At the DFT-r2SCAN level, Sn replacing Ga (Sn(Ga)) (site 1 of 2) in HfTiFe₂Ir₂Ga₂ (P4̄m2, #115) (1 of 8 replaced) (remark: doubtful: the moment doesn't fit the electron count, so bands are partly filled on this k-mesh) shows a net μ_spin per cell of 0.817 Bohr magnetons and a largest atomic spin magnetic moment of 1.319 Bohr magnetons.

According to r2SCAN+rVV10, Fe2Pt2PdNi2 (C2/m) has a DOS near EF (about ±0.2 eV) of 0.764 states/eV per atom, a degree of spin polarisation around EF of -64.81 % and a largest atomic spin magnetic moment of 3.203 Bohr magnetons.

According to DD-r2SCANH, Mg7PTe8 (P1) (middle pair) has a calculated largest Eg near the Fermi energy of 2.057 eV and a calculated E_gap (HOMO-LUMO) of 2.057 eV.

At the DD-RSH-CAM level, Sr2CaWN4 (Pmn21) shows a calculated largest Eg near the Fermi energy of 3.752 eV and a calculated E_gap (HOMO-LUMO) of 3.752 eV.

At the vdW-DF-cx level, La₄Al₂O (I4/mmm, #139) (remark: doubtful: it includes the strain energy of another functional's geometry) shows an enthalpy of formation of -0.99 eV per atom.

At the r2SCAN+SOC level, neutral antisite Ga on the Pd sublattice (Ga(Pd)) in MgPdGa (P6̄m2, #187) (vs. pure elements, 36 atoms/cell) (remark: doubtful) shows a defect formation enthalpy ΔHf of 1.27 eV.

According to vdW-DF2, Au replacing Pd (Au(Pd)) in Ti₂IrPdCu₂Al₂ (P4̄m2, #115) (1 of 4 replaced) has a DOS near EF (about ±0.4 eV) of 0.535 states/eV per atom.

At the DD-PBE0 level, ScNi₂AsO₆ (R3, #146) shows a calculated largest Eg near the Fermi energy of 3.188 eV, a calculated E_gap (HOMO-LUMO) of 3.188 eV and a largest atomic spin magnetic moment of 1.614 Bohr magnetons.

At the DFT-PBEsol level, Cu₆Ag₄ZnCd (Amm2, #38) shows a mean atomic volume of 14.0 A^3/atom.

At the HISS level, the (110) facet of FrRbMnF₆ (F4̄3m, #216) (t_film = 12.5 Å) shows an electron affinity of 3.78 eV.

According to HSE06+D3(BJ), a 2D form of CaThI₆ (C2/m, #12) (1L) has a calculated band gap Eg of 3.70 eV.

According to PET-OMat-S (machine-learned potential), Ru3IrCo3 (P3m1) has a compression modulus of 242 GPa.

At the DFT-PBEsol level, Mo replacing Ag (Mo(Ag)) (3-fold site) in Ag₄TeO₄S (P2₁3, #198) (1 of 16 replaced) (remark: doubtful: the moment doesn't fit the electron count, so bands are partly filled on this k-mesh) shows a net μ_spin per cell of 3.248 Bohr magnetons and a largest atomic spin magnetic moment of 1.927 Bohr magnetons.

At the r2SCAN+rVV10 level, neutral interstitial Te (Teᵢ) in Nb₃WSeTe₇ (Cm, #8) (periodic cell with 36 atoms) shows a DOS near EF (about ±0.4 eV) of 0.568 states/eV per atom.

According to DFT-HSE06, neutral antisite S on the P sublattice (S(P)) in RbPS₃ (Immm, #71) (periodic cell with 40 atoms) has a mean outward relaxation of the nearest neighbours around the defect of 0.090 Å and a largest displacement of a host atom of 0.369 Å.

At the DFT-r2SCAN level, the (010) facet of YScIr (Pnma, #62) (t_film = 12.7 Å) shows a DOS near EF (about ±0.2 eV) of 0.840 states/eV per atom.